Calculated properties

Calculations on Sc5HfN4 (space group #12) with r2SCAN meta-GGA yield a shortest distance between two atoms of 2.200 Å.
Calculations on the Hf2ZrNi(110) surface (space group #123) (11.2 Å film) with DFT-LDA yield a theoretical band gap of 0.0 eV.
Calculations on LiTl2GaF6 (space group #164) with SevenNet-l3i5 (machine-learned potential) (remark: without LO-TO splitting) yield a top optical phonon of 530 cm-1.
Calculations on the SrMgAgZn(11-20) surface (space group #160) (7.0 Å film) with WC yield a work function of 2.7 eV.